{"compound": "marcasite iron(II) disulfide", "method": "B1WC", "calculated band gap [eV]": 2.2}
{"compound": "Sc2LaNi", "space_group": "P4mm, tetragonal", "method": "r²SCAN", "density [g/cm³]": 5.077, "mean distance to the nearest neighbour [Å]": 2.939, "lattice constant a [Å]": 3.342, "lattice constant c [Å]": 8.418, "mean distance from the Sc site to its first shell of neighbours [Å]": 3.272}